Calculated properties

SCAN run on PtLa₈As₃Te₄ in R-3m, No. 166, neutral Te self-interstitial (Teᵢ), supercell size: 32 atoms, reference: pure elements (remark: doubtful: it includes the strain energy of another functional's geometry) finished: ΔE_f = -1.28 eV